DFT results

LiHg$_2$Cl$_5$ in P1 was studied in r2SCAN+rVV10, where its effective mass m$_n$* for electrons 25° away from [11−1] equals 0.62 m0, its effective mass m$_n$* for electrons 8° away from [1−10] equals 0.72 m0 and its electron m* at 20° relative to the c axis equals 1.0 m0.

Within r2SCAN, K$_2$VO$_2$(PO$_4$) in P2$_1$/c is found to have an electron m* at 10° relative to the c axis of 29 m0.